At the ωB97M-V//ωB97X-D3(BJ) level, the gas-phase ion-pair formation e⁻ + HfCpH → HfH⁺ + Cp⁻ + e⁻ (remark: not checked against measurements; a ground state's spin is unsure; spin-contaminated; a structure keeps a stray imaginary mode) shows a thermodynamic threshold (T = 0 K) of 9.53 eV.
At the r2SCAN-D4//ωB97X-D3(BJ) level, the gas-phase dissociative ionization e⁻ + GeOF2 → GeF2 + O⁺ + 2 e⁻ (remark: not checked against measurements) shows a thermodynamic threshold (T = 0 K) of 16.74 eV.